Computed values

| Formula | Symmetry | Functional | Vibrational free energy (50 K) [meV/atom] | Vibrational free energy (100 K) [meV/atom] | Vibrational free energy (200 K) [meV/atom] | Vibrational free energy (298 K) [meV/atom] | Vibrational free energy (600 K) [meV/atom] | Vibrational free energy (1000 K) [meV/atom] |
|---|---|---|---|---|---|---|---|---|
| Cs2PtO2 | I4/mmm | r2SCAN+rVV10 | 33 | 25 | -3 | -42 | -201 | -471 |
| iodyl fluoride | P2_12_12_1 | r2SCAN+rVV10 | 60 | 57 | 45 | 24 | -77 | -267 |
| InV(PO4)2 | C2/m | r2SCAN+U | 92 | 91 | 84 | 72 | 2 | -141 |
| CdCON2H4Cl2 | P-1 | r2SCAN+rVV10 | 169 | 166 | 155 | 138 | 59 | -90 |
| Cs2SnAs2O6 | P-3m1 | DFT (r2SCAN) | 56 | 52 | 37 | 14 | -95 | -296 |
| zinc hydrogen sulfate | P2_1/c | DFT (r2SCAN) | 127 | 125 | 117 | 103 | 32 | -108 |
| CuU3O10 | P-1 | DFT (r2SCAN) | 59 | 56 | 44 | 24 | -76 | -264 |
| La2EuS4 | I-42d | DFT (r2SCAN) | 30 | 26 | 7 | -24 | -160 | -400 |
| Sr2CaTe3 | Immm | r2SCAN+rVV10 | 19 | 12 | -16 | -56 | -223 | -504 |
| Y3IrO6 | R-3 | DFT (r2SCAN) | 61 | 60 | 50 | 33 | -57 | -232 |
| FePt3O8 | P6_3mc | DFT (r2SCAN) | 73 | 71 | 64 | 50 | -28 | -187 |
| BaIn2(P2O7)2 | C2/c | DFT (r2SCAN) | 90 | 88 | 79 | 64 | -16 | -172 |
| wurtzite boron arsenide | P6_3mc | DFT (r2SCAN) | 82 | 81 | 74 | 62 | -10 | -158 |
| AgBSe2 | P-1 | r2SCAN+rVV10 | 42 | 36 | 13 | -20 | -160 | -403 |
| AlSiTe | R-3m | r2SCAN+rVV10 | 43 | 39 | 23 | -3 | -122 | -339 |
| scheelite-type scandium vanadate | - | DFT (r2SCAN) | 75 | 74 | 67 | 53 | -24 | -181 |